ωB97M(2) with measured sublimation enthalpies run on reaction Al(C2H5)3(g) + 1/3 [CuCl]3(g) → Cu(s) + Al(C2H5)2Cl(g) + 1/2 C2H4(g) + 1/2 C2H6(g) (remark: the same calculation in ωB97M-V missed its lab check) finished: change in enthalpy on reaction, ΔH, at 298 K = -1.04 eV
PBEsol ΔSCF on r2SCAN+rVV10 geometries run on bare Co(0001) surface, W atom (bonded to 5 Cl, and to 4 Co of the surface) of intact adsorbed WCl5, at a coverage of 1.19/nm² (remark: its lab check passed, but had no case like this; its calibration, in a metal, may not carry over; about the mean of a spin-split line; less sure for a transition metal in a compound) finished: W 4f7/2 core-level binding energy relative to E_F (calibrated against one experimental peak) = 32.18 eV
ωB97M-V//r2SCAN+rVV10 run on B2H6 adsorbate on bixbyite Y2O3(111) bearing 3.1 bridging F per nm² from fluorination, coverage 0.52 per nm², reacted: 1 of its B on 1 O and 1 Y, 1 of its B on 1 Y, 2 of its H on 1 Y, rearranged, and in the adsorbate 1 B-H bond opened (remark: not checked against measurements; other products may be lower) finished: adsorption energy with surface reaction, referenced to the gas-phase molecule (exothermic negative) = -1.95 eV
r2SCAN-D4//ωB97X-D3(BJ) run on gas-phase ligand exchange MoH2(EtCp)2 + AlH3 → MoH3(EtCp) + AlH2(EtCp) (remark: not checked against measurements) finished: singlet TS enthalpy at 298 K with respect to the isolated reactants (step 1 of 2) = 67.5 kJ mol⁻¹
binary-encounter-Bethe (BEB) theory on Hartree-Fock orbitals with an ωB97M-V threshold run on gaseous SbCl3(NHMe2), name: trichloro(dimethylamine)antimony (remark: this method missed its lab check) finished: peak value of the total electron ionisation cross-section Q_ion = 21.0 Å²
DFT (r2SCAN) run on C-type scandium oxide, Zr–Al defect pair (Zr_{Sc}–Al_{Sc}), Q = -1 e, one Sc site with CN = 6, d(Sc–O) = 2.12 Å, the other with CN = 6, d(Sc–O) = 2.08–2.16 Å finished: Bader atomic charge at a single O site (distance to defect centre: 1.2 Å) = -1.46 e, Bader atomic charge at a single O site (distance to defect centre: 1.4 Å) = -1.46 e, Bader atomic charge at a single O site (distance to defect centre: 2.4 Å) = -1.45 e, Bader atomic charge at a single O site (distance to defect centre: 2.6 Å) = -1.46 e, Bader atomic charge at a single Sc site (distance to defect centre: 2.8 Å) = 2.06 e, mean QTAIM charge q(O) of 2 atoms 2.8 Å from the centre of the defect = -1.40 e
rev-vdW-DF2 on r2SCAN+rVV10 geometries run on one F atom on free-standing monolayer h-BN with a 21.8° tilt boundary of pentagons and heptagons, with B-B bonds, the relaxed defect's two sides differ, and one is called the upper, where it lands from above finished: net magnetic moment = 1 Bohr magnetons
DFT (r2SCAN) run on amorphous Ga-Zn-O with Ga:Zn = 1:1, Ga atom (with a share of the trapped electrons; neighbours O at 1.87, 1.93 and 2.02 Å; nearest metal Zn at 2.50 Å; 1.72 Å from the defect) at an O vacancy holding one H (charge -1; as H on metal; the missing O was bonded to 2 Ga and 1 Zn; nearest metals Zn at 1.7 Å, Ga at 1.7 Å, Ga at 2.1 Å, Zn at 3.4 Å and Ga at 3.5 Å) (remark: not checked against measurements; a learned potential made the glass; metals trap two of the electrons; without the cell's charged background, about 0.2 eV higher per unit of positive charge; with the core hole its sign may differ) finished: ΔE_B(Ga 1s, initial state) with respect to the pristine-film Ga average = -0.31 eV, Ga 1s binding energy shift without final-state effects, relative to the same atom in the absence of the defect = -0.37 eV
HSE06 (relaxed in HSE06) run on interstitial H in amorphous In-Ga-Zn oxide (In:Ga:Zn = 4:2:3), 168-atom sample no. 5, Fermi level at the conduction band minimum, against ½H2 (remark: a learned potential made the glass; the activation energy is too high, to judge by measurements) finished: formation energy of the most stable site plus percolation barrier for migration, charge +1 = 0.22 eV
PBEsol on rescaled r2SCAN geometries run on ruthenium dioxide (space group P42/mnm), F at a vacancy trap on the Ru sublattice (remark: not checked against measurements; run without spin, though r2SCAN would give the crystal moments) finished: common logarithm of the vacancy content per matrix atom that puts half of the F in F–vacancy complexes at 100 °C = -25.5, common logarithm of the vacancy content per matrix atom that puts half of the F in F–vacancy complexes at 400 °C = -14.1, common logarithm of the vacancy content per matrix atom that puts half of the F in F–vacancy complexes at 800 °C = -8.8
RPBE//r2SCAN+rVV10 run on hydroxylated m-ZrO2(001), OH_br density = 7.5 nm⁻² (br = bridging), reaction O-Hf(C5H5)(NMe2)2* + H2O → O-Hf(C5H5)(NMe2)(OH)* + HNMe2 (co-reactant's ligand exchange; following O-H* + HfCp(NMe2)3 → O-Hf(C5H5)(NMe2)2* + HNMe2; the grafted Hf is bonded to two O and one OH of the surface), 1.07 nm² simulation cell (remark: not checked against measurements) finished: ΔE_ads before reaction (negative if bound) = -0.21 eV, reaction energy after desorption of the gaseous product, relative to the separated reactants = -1.20 eV, reaction energy at the most stable site found, from separated reactants to separated products = -2.03 eV, reaction energy to the adsorbed product state, referenced to the separated reactants, before desorption = 0.07 eV, ΔE_des of the gaseous product = -1.26 eV
PBE0-D3(BJ) on r2SCAN+rVV10 geometries run on HfSiO4 glass, reaction Si-O + HBr → Si-Br + H-O of one molecule with one Si-O bond, one bond chosen as representative, 1.62 Å long, coordination 4 O at the attacked Si and 2 Si at the leaving O, angle at that O 138° (remark: barely checked against measurements; a learned potential made the glass; probably about 0.2 eV too low, to judge by coupled cluster on molecules; the search is unsure in glasses with a metal) finished: relative TS energy ΔE_TS (w.r.t. the gas-phase reactant and guest-free glass) = 2.01 eV, energy barrier relative to the most stable pre-reaction complex at the bond = 1.87 eV
DFT (PBEsol) run on Ti diffusion along the Σ11 (113)[1-10] symmetric tilt grain boundary in fcc Al (remark: the same calculation in r2SCAN missed its lab check) finished: Q = E_f + E_m along [1-10] (E_f = 0 if no defect must form) = 1.74 eV, Q = E_f + E_m along [33-2] (E_f = 0 if no defect must form) = 2.27 eV
hybrid DFT (HSE06) run on Si on Ga's site with added H near the interface of Al2O3 on cation-terminated In0.5Ga0.5As(001), distance into In0.5Ga0.5As from interface 1: 3.7 Å (upper cation-terminated (001) face of In0.5Ga0.5As, Al2O3 overlayer) (remark: one site in one model; includes a wider rearrangement of the stack; not checked against measurements) finished: binding energy of H relative to a free H atom (positive if bound), charge state 0 before and after binding = 2.29 eV
ωB97M-V/C-PCM//B3LYP-D4 with no outer waters run on aqueous equilibrium [Ce(H2O)9]⁴⁺ + SO4²⁻ ⇌ [Ce(SO4)(H2O)7]²⁺ + 2 H2O, ligand, in any protonation state: sulfate (remark: the same calculation in ωB97M-V/SMD missed its lab check) finished: base-10 logarithm of the binding constant K at 25 °C = 37.5
HSE06 on r2SCAN geometries run on amorphous In-Ga-O with In:Ga = 1:1, O atom (bonded to 1 In and 2 Ga; 3.83 Å from the defect) at an O vacancy (charge +2; the missing O was bonded to 1 In and 3 Ga; nearest metals Ga at 2.2 Å, Ga at 2.3 Å, Ga at 2.3 Å, In at 2.7 Å and Ga at 3.0 Å) (remark: such values missed their lab check; a learned potential made the glass; the sign means little, as η is near 1) finished: ¹⁷O quadrupolar coupling constant C_Q = 4.99 MHz